Compound, Symmetry, Case, Method, Result
CaHfIrGa, "F-43m, no. 216", -, HSE06, lattice parameter a 6.565 Å; mass density 11.28 g/cc; average nearest-neighbor distance ⟨dNN⟩ 2.843 Å; Hf–neighbour distance averaged over the 8 closest atoms 2.843 Å
PtTa2S6, "C2/m, no. 12", "ultrathin sheet, 2-layer-thick film", rev-vdW-DF2, N(E) within ~0.2 eV of EF 0.136 states/eV per atom